Computed values

| crystal | symmetry | system | method | remark | result |
|---|---|---|---|---|---|
| Y2BiSbO8 | #65 | neutral V_{O} (next to 1 Sb and 2 Y), periodic cell with 24 atoms | HSEsol | - | computed energy gap between occupied and unoccupied states 1.050 eV |
| InGa5PSb5 | #156 | Si_{Ga} (site 1 of 5), 1/20 substitution | r2SCAN | - | computed energy gap between occupied and unoccupied states 0.000 eV |
| gallium monosulfide | #166 | vanadium on the S site, 25% V-doped | B1WC | doubtful: the moment doesn't fit the electron count, so bands are partly filled on this k-mesh | computed energy gap between occupied and unoccupied states 0.000 eV; cell spin magnetic moment 2 μB; largest single-site spin moment (m_max) 1.753 μB |
| NpB6 | P4/mmm | neutral Np vacancy, 28-atom cell | BEEF-vdW | doubtful: the moment doesn't fit the electron count, so bands are partly filled on this k-mesh | computed energy gap between occupied and unoccupied states 0.000 eV |
| ordered Mg0.5Cd0.5In2O4 | #12 | neutral V_{In} (4-fold site), periodic cell with 28 atoms | HSE06 | - | computed energy gap between occupied and unoccupied states 0.234 eV; cell spin magnetic moment 3 μB; largest single-site spin moment (m_max) 0.671 μB |
| plattnerite (plumbic oxide) | - | Ta_{Pb}, 1/8 substitution | PBEsol+U+SOC | - | computed energy gap between occupied and unoccupied states 0.000 eV |
| SnSi3 | P-4m2 | Bi substituting for Sn (site 2 of 2), 1 in 6 | LDA | - | computed energy gap between occupied and unoccupied states 0.000 eV |
| In4Ga2PAs5 | #6 | neutral As_{Ga} (site 1 of 2), periodic cell with 24 atoms | LDA | - | computed energy gap between occupied and unoccupied states 0.000 eV |
| ordered In0.5Ga0.5As0.625Sb0.375 | #38 | Pb_{In} (next to 3 As and 1 Sb), 12.5% Pb-doped | r2SCAN | - | computed energy gap between occupied and unoccupied states 0.000 eV |
| LiLa2FeO6 | #148 | Br_{Li}, 1/4 substitution | CAM-B3LYP | not the ground state | computed energy gap between occupied and unoccupied states 4.628 eV; cell spin magnetic moment 14 μB; largest single-site spin moment (m_max) 3.338 μB |
| pyrite-type palladium dinitride | #205 | neutral H_{i}, periodic cell with 48 atoms | rev-vdW-DF2 | - | computed energy gap between occupied and unoccupied states 0.000 eV |
| Ga4NPAs2 | #38 | neutral V_{As}, periodic cell with 32 atoms | r2SCAN | - | computed energy gap between occupied and unoccupied states 0.000 eV |
| zinc fluorotitanate | #163 | neutral V_{Ti}, periodic cell with 48 atoms | HSE06 | - | computed energy gap between occupied and unoccupied states 3.162 eV; cell spin magnetic moment 4 μB; largest single-site spin moment (m_max) 0.874 μB |
| ordered Mg0.25Zn0.75O | #26 | N_{O} (site 1 of 4), 6.25% N-doped | DD-RSH-CAM | - | computed energy gap between occupied and unoccupied states 3.711 eV; cell spin magnetic moment 1 μB; largest single-site spin moment (m_max) 0.704 μB |
| alpha-strontium metasilicate | - | Nb_{Si} (site 2 of 2), 1/6 substitution | r²SCAN0 | - | computed energy gap between occupied and unoccupied states 3.449 eV; cell spin magnetic moment 1 μB; largest single-site spin moment (m_max) 0.464 μB |
| Fr2LiYAt6 | I4/mmm | Te substituting for At, 1 in 18 | CAM-B3LYP | - | computed energy gap between occupied and unoccupied states 3.337 eV; cell spin magnetic moment 1 μB; largest single-site spin moment (m_max) 0.541 μB |
| Ca6Sn2O | #164 | - | PBEsol | - | computed energy gap between occupied and unoccupied states 0.000 eV |
| Cd3Hg3S4Se2 | P3m1 | I substituting for Se (next to 4 Cd), 1 in 6 | SCAN+rVV10 | - | computed energy gap between occupied and unoccupied states 0.000 eV |
| MnAl5 | P-62m | - | HISS | - | computed energy gap between occupied and unoccupied states 0.037 eV |
| In6GaP3As4 | #160 | Ge_{In} (site 3 of 6), 5.56% Ge-doped | HSE06 | - | computed energy gap between occupied and unoccupied states 0.000 eV |
| CsNa2Bi | #166 | neutral Bi_{Na}, periodic cell with 32 atoms | r²SCAN+rVV10 | - | computed energy gap between occupied and unoccupied states 0.023 eV |
| Ru3Sn7 | #229 | Os_{Ru}, 1/12 substitution | r2SCAN | - | computed energy gap between occupied and unoccupied states 0.000 eV |
| In3PAs2 | #4 | Mg_{In} (site 2 of 3), 1/12 substitution | PBEsol+D3 | - | computed energy gap between occupied and unoccupied states 0.000 eV |
| ZrSnPtS6 | #156 | Sb_{S} (site 2 of 6), 1/24 substitution | DD-RSH-CAM | doubtful: the step to a band edge, which was taken from another method's bands, may not hold here | computed energy gap between occupied and unoccupied states 0.000 eV |
| MoWS2Te2 | P-6m2 | - | LDA | - | computed energy gap between occupied and unoccupied states 0.000 eV |
| ordered Cs1.5Rb0.5CdPb | #6 | neutral Pb_{Cd}, periodic cell with 32 atoms | PBEsol | - | computed energy gap between occupied and unoccupied states 0.179 eV |
| PbSnSSe | R3m | neutral Sn vacancy (next to 6 Se), 32-atom cell | r2SCAN | - | computed energy gap between occupied and unoccupied states 0.000 eV |
| LiSeAsS | Cm | Ge substituting for As, 1 in 8 | LDA | - | computed energy gap between occupied and unoccupied states 0.000 eV |
| alpha-copper(II) orthovanadate | #2 | Ag_{Cu} (5-fold site), 1/6 substitution | HSE06 | - | computed energy gap between occupied and unoccupied states 1.941 eV; cell spin magnetic moment 4 μB; largest single-site spin moment (m_max) 0.751 μB |
| keatite (silicon(IV) oxide) | - | Fe_{Si} (site 1 of 2), 1/12 substitution | r2SCAN | doubtful | computed energy gap between occupied and unoccupied states 1.141 eV |
| tristrontium dibismuthide | #148 | - | HSE06 | - | computed energy gap between occupied and unoccupied states 0.103 eV |
| Sr3GeN3 | #148 | - | HSE06 | - | computed energy gap between occupied and unoccupied states 0.791 eV |